Calculations on the dissociative attachment of a free electron to RuBr(CO)2 (gas phase, products Ru(CO)2⁻ and Br) with r²SCAN-D4//ωB97X-D3(BJ) (remark: not checked against measurements) yield a reaction threshold energy from thermochemistry at 0 K of 2.09 eV. Calculations on the gas-phase dissociative ionization e⁻ + Ta(tBu)Cl4 → Ta(tBu)Cl3 + Cl⁺ + 2 e⁻ with PBE0-D3(BJ)//ωB97X-D3(BJ) (remark: not checked against measurements) yield a reaction threshold energy from thermochemistry at 0 K of 16.65 eV. With CCSD(T)//ωB97X-D3(BJ), we obtain for the gas-phase dissociative ionization e⁻ + AsH2(NEtMe) → AsH(NEtMe) + H⁺ + 2 e⁻ (remark: not checked against measurements) a reaction threshold energy from thermochemistry at 0 K of 16.44 eV. With CCSD(T)//ωB97X-D3(BJ), we obtain for the gas-phase dissociative electron attachment e⁻ + Ti(OMe)3 → Ti(OMe)2⁻ + OCH3 (remark: not checked against measurements) a reaction threshold energy from thermochemistry at 0 K of 4.26 eV. Calculations on the gas-phase dissociative ionization e⁻ + Zn(Me-amd) → Zn⁺ + Me-amd + 2 e⁻ (Me-amd: N,N'-dimethylacetamidinato) with ωB97M-V//ωB97X-D3(BJ) (remark: not checked against measurements) yield a reaction threshold energy from thermochemistry at 0 K of 10.55 eV. With CCSD(T)//ωB97X-D3(BJ), we obtain for the gas-phase dissociative ionization e⁻ + BH(OiPr) → B(OiPr)⁺ + H + 2 e⁻ (remark: not checked against measurements) a reaction threshold energy from thermochemistry at 0 K of 10.93 eV. Calculations on e + ZnH2 → H + ZnH+ + 2e (dissociative ionization, gas phase) with r²SCAN-D4//ωB97X-D3(BJ) (remark: not checked against measurements) yield a reaction threshold energy from thermochemistry at 0 K of 11.38 eV. With B2GP-PLYP-D3(BJ)//ωB97X-D3(BJ), we obtain for the gas-phase dissociative electron attachment e⁻ + ScCl2(OiPr) → ScCl(OiPr)⁻ + Cl (remark: not checked against measurements) a reaction threshold energy from thermochemistry at 0 K of 4.31 eV. Calculations on the gas-phase dissociative electron attachment e⁻ + AlMe2(NEt2) → AlMe2⁻ + NEt2 with ωB97M-V//ωB97X-D3(BJ) (remark: not checked against measurements) yield a reaction threshold energy from thermochemistry at 0 K of 3.17 eV. With r²SCAN-D4//ωB97X-D3(BJ), we obtain for the gas-phase dissociative ionization e⁻ + InH2(iPr) → InH(iPr) + H⁺ + 2 e⁻ (remark: not checked against measurements) a reaction threshold energy from thermochemistry at 0 K of 16.43 eV. Calculations on the gas-phase dissociative ionization e⁻ + SnCl3(OiPr) → SnCl3⁺ + OiPr + 2 e⁻ with r²SCAN-D4//ωB97X-D3(BJ) (remark: not checked against measurements) yield a reaction threshold energy from thermochemistry at 0 K of 11.69 eV. Calculations on the gas-phase dissociative electron attachment e⁻ + BHFCl → BHCl + F⁻ with B2GP-PLYP-D3(BJ)//ωB97X-D3(BJ) (remark: not checked against measurements) yield a reaction threshold energy from thermochemistry at 0 K of 3.81 eV.